DFT results

r²SCAN+rVV10 gives W(110) on MoN(10−10) (δ-MoN structure) an interfacial cleavage energy of 4.14 J m-2, an effective work of adhesion min(W_sep, 2γ_metal) of 4.14 J m-2, a Young–Dupré contact angle of 86.6 ° and an interface spacing of 1.58 Å.
r²SCAN+rVV10 gives hexagonal Os (0001) on cubic MgAl2O4 (111), coincidence cell 2 (remark: this method failed a lab check: work of separation) a work of separation (WoS) of 2.78 J m-2.